Calculated properties

We ran r2SCAN on monoclinic Au₂GeO₃ (space group Cc) and found that its mean first-shell distance at the Au site is 2.246 Å.
We ran r2SCAN on Au2CdTe2 (space group P21/m) and found that its mean first-shell distance at the Au site is 2.890 Å.
We ran r2SCAN on monoclinic BiAu₅O₅ (space group C2/m) and found that its mean first-shell distance at the Au site is 2.401 Å.